Computed values

Within optB88-vdW on rev-vdW-DF2 geometries, an ordered monolayer of the amine C4H11N (R-NH2 → RNH2*, R = butyl) on bare RuO2(110) surface (molecules packed at 3.4 per nm², 2 to a cell) (remark: not checked against measurements; r2SCAN+rVV10's magnetism here may be an artefact; without spin, though the layer may be magnetic) is found to have an average reaction energy per adsorbate (uncoated surface and gas as reference, negative = favourable) of -2.35 eV.
An ordered monolayer of the alcohol C4H10O (R-OH → RO* + ½ H2, R = butyl) on bare Al(111) (4.84 molecules per nm², 1 per cell) was studied in r2SCAN+rVV10 on rev-vdW-DF2 geometries (remark: not checked against measurements; a thicker slab binds a little more weakly), where its average reaction energy per adsorbate (uncoated surface and gas as reference, negative = favourable) equals -1.21 eV.
An ordered monolayer of the alcohol C8H18O (R-OH → RO* + ½ H2, R = octyl) on bare NiAl(110) surface (molecules packed at 3.46 per nm², 2 to a cell) was studied in BEEF-vdW on rev-vdW-DF2 geometries (remark: not checked against measurements), where its average reaction energy per adsorbate (uncoated surface and gas as reference, negative = favourable) equals -1.24 eV and its work function of the surface without the monolayer equals 4.89 eV.
An ordered monolayer of the phosphonic acid C10H6F17O3P (R-PO(OH)2 → RPO3H* + H*, R = 1H,1H,2H,2H-perfluorodecyl, H* on a surface anion) on uncovered (110) surface of TiO2 with the rutile structure (molecules packed at 2.61 per nm², 1 to a cell) was studied in optB88-vdW on rev-vdW-DF2 geometries (remark: not checked against measurements; sensitive to the slab's thickness), where its average reaction energy per adsorbate (uncoated surface and gas as reference, negative = favourable) equals -3.84 eV.
An ordered monolayer of the alkyne C8H6 (R-C≡CH → RCC* + ½ H2, R = phenyl) on bare Ag(111) (3.97 molecules per nm², 2 per cell) was studied in rev-vdW-DF2 (remark: not checked against measurements), where its average reaction energy per adsorbate (uncoated surface and gas as reference, negative = favourable) equals -0.41 eV, its reaction energy per unit area relative to the uncoated surface and gas-phase molecules (negative = favorable) equals -1.6 eV/nm² and its work function of the surface without the monolayer equals 4.80 eV.
Within optB88-vdW on rev-vdW-DF2 geometries, an ordered monolayer of the phosphonic acid C11H25O3P (R-PO(OH)2 → RPO3H* + ½ H2, R = undecyl) on bare Ir(111) (4.49 molecules per nm², 2 per cell) (remark: not checked against measurements; a thicker slab probably binds a little more strongly) is found to have an average reaction energy per adsorbate (uncoated surface and gas as reference, negative = favourable) of -2.60 eV.
An ordered monolayer of the carboxylic acid C7H6O2 (R-COOH → RCOO* + ½ H2, R = phenyl) on bare Pd(111) surface (molecules packed at 3.81 per nm², 2 to a cell) was studied in optB88-vdW on rev-vdW-DF2 geometries (remark: not checked against measurements; r2SCAN+rVV10's magnetism here may be an artefact), where its average reaction energy per adsorbate (uncoated surface and gas as reference, negative = favourable) equals -0.80 eV.
Within BEEF-vdW on rev-vdW-DF2 geometries, an ordered monolayer of the thiol C6H6S (R-SH → RS* + H*, R = phenyl, H* on a surface anion) on clean wz-ZnO(10-10) surface (molecules packed at 2.39 per nm², 2 to a cell) (remark: not checked against measurements) is found to have an average reaction energy per adsorbate (uncoated surface and gas as reference, negative = favourable) of -1.90 eV.
An ordered monolayer of the carboxylic acid C12H24O3 (R-COOH → RCOO* + ½ H2, R = 11-hydroxyundecyl) on bare RuAl(110) surface (molecules packed at 3.99 per nm², 1 to a cell) was studied in BEEF-vdW on rev-vdW-DF2 geometries (remark: not checked against measurements; r2SCAN+rVV10's magnetism here may be an artefact), where its average reaction energy per adsorbate (uncoated surface and gas as reference, negative = favourable) equals -1.75 eV and its work function of the surface without the monolayer equals 4.91 eV.
Within r2SCAN+rVV10 on rev-vdW-DF2 geometries, an ordered monolayer of the alcohol C8H18O (R-OH → RO* + H*, R = octyl, H* on a surface anion) on bare hexagonal La2O3(0001) (3.74 molecules per nm², 2 per cell) (remark: not checked against measurements; includes a rearrangement of the surface) is found to have an average reaction energy per adsorbate (uncoated surface and gas as reference, negative = favourable) of -1.99 eV.
An ordered monolayer of the amine C8H19N (R-NH2 → RNH2*, R = octyl) on bare Cu(110) (5.58 molecules per nm², 1 per cell) was studied in rev-vdW-DF2 (remark: not checked against measurements; a thicker slab binds a little more weakly), where its average reaction energy per adsorbate (uncoated surface and gas as reference, negative = favourable) equals -1.30 eV and its reaction energy per unit area relative to the uncoated surface and gas-phase molecules (negative = favorable) equals -7.3 eV/nm².
Within optB88-vdW on rev-vdW-DF2 geometries, an ordered monolayer of the amine C10H6F17N (R-NH2 → RNH2*, R = 1H,1H,2H,2H-perfluorodecyl) on bare Ni(111) surface (molecules packed at 2.4 per nm², 1 to a cell) (remark: not checked against measurements) is found to have an average reaction energy per adsorbate (uncoated surface and gas as reference, negative = favourable) of -2.28 eV.
An ordered monolayer of the thiol C12H10S (R-SH → RS* + ½ H2, R = biphenyl-4-yl) on bare Rh(111) surface (molecules packed at 4.02 per nm², 2 to a cell) was studied in rev-vdW-DF2 (remark: not checked against measurements), where its average reaction energy per adsorbate (uncoated surface and gas as reference, negative = favourable) equals -2.55 eV, its reaction energy per unit area relative to the uncoated surface and gas-phase molecules (negative = favorable) equals -10.3 eV/nm² and its work function of the surface without the monolayer equals 5.45 eV.
An ordered monolayer of the thiol C7H8S (R-SH → RS* + ½ H2, R = benzyl) on bare TiN(100) surface (molecules packed at 3.74 per nm², 1 to a cell) was studied in BEEF-vdW on rev-vdW-DF2 geometries (remark: not checked against measurements), where its average reaction energy per adsorbate (uncoated surface and gas as reference, negative = favourable) equals -1.17 eV and its work function of the surface without the monolayer equals 3.15 eV.
Within optB88-vdW on rev-vdW-DF2 geometries, an ordered monolayer of the amine C18H39N (R-NH2 → RNH2*, R = octadecyl) on bare AlN(10-10) (2.59 molecules per nm², 2 per cell) (remark: not checked against measurements; protons moved, so the layer isn't quite the equation's product) is found to have an average reaction energy per adsorbate (uncoated surface and gas as reference, negative = favourable) of -4.56 eV.
An ordered monolayer of the amine C4H11N (R-NH2 → RNH2*, R = butyl) on pristine α-Al2O3(1-102) (molecules packed at 2.74 per nm², 2 to a cell) was studied in rev-vdW-DF2 (remark: not checked against measurements), where its average reaction energy per adsorbate (uncoated surface and gas as reference, negative = favourable) equals -2.05 eV and its reaction energy per unit area relative to the uncoated surface and gas-phase molecules (negative = favorable) equals -5.6 eV/nm².
An ordered monolayer of the alcohol C4H10O (R-OH → RO* + H*, R = butyl, H* on a surface anion) on bare GaN(10-10) (3.04 molecules per nm², 1 per cell) was studied in r2SCAN+rVV10 on rev-vdW-DF2 geometries (remark: not checked against measurements), where its average reaction energy per adsorbate (uncoated surface and gas as reference, negative = favourable) equals -3.04 eV.
Within rev-vdW-DF2, an ordered monolayer of the phosphonic acid C7H9O3P (R-PO(OH)2 → RPO3H* + ½ H2, R = benzyl) on bare W(110) surface (molecules packed at 3.54 per nm², 1 to a cell) (remark: not checked against measurements) is found to have an average reaction energy per adsorbate (uncoated surface and gas as reference, negative = favourable) of -3.07 eV, a reaction energy per unit area relative to the uncoated surface and gas-phase molecules (negative = favorable) of -10.9 eV/nm² and a work function of the surface without the monolayer of 5.10 eV.
Within optB88-vdW on rev-vdW-DF2 geometries, an ordered monolayer of the thiol C6HF5S (R-SH → RS* + H*, R = pentafluorophenyl, H* on a surface anion) on uncovered (110) surface of SnO2 with the rutile structure (molecules packed at 3.11 per nm², 2 to a cell) (remark: not checked against measurements; sensitive to the slab's thickness) is found to have an average reaction energy per adsorbate (uncoated surface and gas as reference, negative = favourable) of -2.22 eV.
Within r2SCAN+rVV10 on rev-vdW-DF2 geometries, an ordered monolayer of the carboxylic acid C5H10O2 (R-COOH → RCOO* + H*, R = butyl, H* on a surface anion) on bare tetragonal SrTiO3(001), TiO2-ended (molecules packed at 4.95 per nm², 3 to a cell) (remark: not checked against measurements) is found to have an average reaction energy per adsorbate (uncoated surface and gas as reference, negative = favourable) of -2.19 eV.
Within optB88-vdW on rev-vdW-DF2 geometries, an ordered monolayer of the alcohol C4H10O (R-OH → RO* + H*, R = butyl, H* on a surface anion) on bare MgO(100) (3.79 molecules per nm², 1 per cell) (remark: not checked against measurements; protons moved, so the layer isn't quite the equation's product) is found to have an average reaction energy per adsorbate (uncoated surface and gas as reference, negative = favourable) of -1.17 eV.
An ordered monolayer of the amine C4H11N (R-NH2 → RNH2*, R = butyl) on bare Ti(0001) surface (molecules packed at 3.85 per nm², 2 to a cell) was studied in BEEF-vdW on rev-vdW-DF2 geometries (remark: not checked against measurements; r2SCAN+rVV10's magnetism here may be an artefact; without spin, though the layer may be magnetic), where its average reaction energy per adsorbate (uncoated surface and gas as reference, negative = favourable) equals -1.09 eV.
Within rev-vdW-DF2, an ordered monolayer of the phosphonic acid C11H23O3P (R-PO(OH)2 → RPO3H* + H*, R = undec-10-enyl, H* on a surface anion) on bare m-ZrO2(-111) surface (molecules packed at 4.51 per nm², 2 to a cell) (remark: not checked against measurements; a proton has passed between the heads, so the equation gives their average form) is found to have an average reaction energy per adsorbate (uncoated surface and gas as reference, negative = favourable) of -3.18 eV and a reaction energy per unit area relative to the uncoated surface and gas-phase molecules (negative = favorable) of -14.3 eV/nm².
An ordered monolayer of the alkyne C14H26 (Ge-H* + R-C≡CH → Ge-CH=CHR*, R = dodecyl) on Ge(111), with one H on each top Ge atom (4.81 molecules per nm², 2 per cell) was studied in optB88-vdW on rev-vdW-DF2 geometries (remark: not checked against measurements), where its average reaction energy per adsorbate (uncoated surface and gas as reference, negative = favourable) equals -3.35 eV.